DFT results

Q: What does SG4 give for rhombohedral NaRb2TlCl6 [R-3]?
A: The electron effective mass m* is 0.59 m₀.